{"formula": "Al3Se4", "sg": "P-43m, No. 215", "xc": "r2SCAN+rVV10, from the optical spectrum", "Drude plasma frequency [eV]": 3.95}